Simulation summary

| formula | space group | system | functional | average nearest-neighbor outward relaxation at the defect site [Å] | maximum change in position of a host atom [Å] |
|---|---|---|---|---|---|
| scandium silver germanide Sc3Ag4Ge2 | P31m, trigonal | neutral V_Ag center (12-fold site), 27-atom host supercell | r2SCAN | -0.220 | 2.246 |
| Zn4CdSe2Te3 | Cm, monoclinic | neutral V_Se center (next to 1 Cd and 3 Zn), 30-atom host supercell | PBEsol | -0.087 | 0.950 |
| InGa2B2Sb5 | Cm | neutral Ga vacancy (site 2 of 2), 30-atom cell | PBEsol | -0.395 | 0.448 |
| H2Pb3O3I2 | P-1 | neutral I vacancy (1-fold site), 40-atom cell | r2SCAN | -0.641 | 0.644 |
| Sc-Cu-Al compound ScCu2Al3 | P6/mmm, hexagonal | neutral V_Cu center, 36-atom host supercell | r2SCAN | -0.085 | 0.100 |
| Ta-V-Sn compound Ta3V4Sn | P4/mmm, tetragonal | neutral v_Sn center, 32-atom host supercell | r2SCAN | -0.087 | 0.200 |
| Ga2Ag2Se3Po | C2, monoclinic | neutral V_Po center, 32-atom host supercell | HSE06 | -0.096 | 0.840 |
| Au-In compound Au4In | C2/m, monoclinic | neutral V_Au center, 30-atom host supercell | r2SCAN | -0.069 | 0.139 |